cubic carborundum (SiC) in No. 216, under hydrostatic tension by DFT-r2SCAN => separation of the silicon–carbon neighbours most extended by the load under a mean linear strain of 10% 2.074 Å, separation of the silicon–carbon neighbours most extended by the load under a mean linear strain of 12% 2.112 Å, separation of the silicon–carbon neighbours most extended by the load under a mean linear strain of 14% 2.150 Å, separation of the silicon–carbon neighbours most extended by the load under a mean linear strain of 16% 2.187 Å, separation of the silicon–carbon neighbours most extended by the load under a mean linear strain of 18% 2.225 Å, separation of the silicon–carbon neighbours most extended by the load under a mean linear strain of 20% 2.263 Å